Calculated properties

intermetallic BaMgAg (I4/mmm), Mg_i^×, cell size N_atoms = 30 by r2SCAN -> largest shift of a host atom 2.704 Å
intermetallic Hf2Ti4In3 (C2/m), O_i^×, cell size N_atoms = 27 by r2SCAN -> largest shift of a host atom 0.143 Å
YRhBC (P4/nmm), Rh_i^×, cell size N_atoms = 32 by r2SCAN -> largest shift of a host atom 0.347 Å
cubic CdO2, Li_i^×, cell size N_atoms = 24 by r2SCAN -> largest shift of a host atom 0.423 Å
Mg3Cd3Se4Te2 (P3m1), Mg_Se^× (site 2 of 4), cell size N_atoms = 48 by r2SCAN (remark: doubtful) -> largest shift of a host atom 1.210 Å
Sc4AuSeS2 (P2/m), N_i^×, cell size N_atoms = 32 by r2SCAN -> largest shift of a host atom 0.438 Å
MnPbTeO6 (P312), F_i^×, cell size N_atoms = 27 by r2SCAN (remark: not the ground state) -> largest shift of a host atom 0.497 Å
potassium zinc oxide (K2ZnO2) (Ibam), Kr_i^×, cell size N_atoms = 30 by r2SCAN -> largest shift of a host atom 2.126 Å
hafnium antimonide (Hf5Sb3) (Fmmm), Hf_i^×, cell size N_atoms = 32 by r2SCAN -> largest shift of a host atom 1.045 Å
SbP (P-1), V_Sb^×, cell size N_atoms = 36 by r2SCAN+D3(BJ) -> largest shift of a host atom 1.014 Å
NaAlP2S6 (Fdd2), neutral Li interstitial, 40-atom cell by r2SCAN -> largest shift of a host atom 0.073 Å
InAl5N5P (P3m1), O_i^×, cell size N_atoms = 48 by r2SCAN -> largest shift of a host atom 0.598 Å
niobium titanium silicide (NbTi5Si6) (Immm), N_i^×, cell size N_atoms = 24 by r2SCAN -> largest shift of a host atom 0.449 Å
intermetallic Ca2Ag3AlSn4 (P-4m2), Ag_i^×, cell size N_atoms = 30 by r2SCAN -> largest shift of a host atom 0.979 Å
intermetallic Ti2CrRh (P4/mmm), Ti_Rh^×, cell size N_atoms = 32 by r2SCAN -> largest shift of a host atom 0.091 Å
intermetallic Sr2Pd2Zn3 (C2/m), B_i^×, cell size N_atoms = 28 by r2SCAN -> largest shift of a host atom 1.197 Å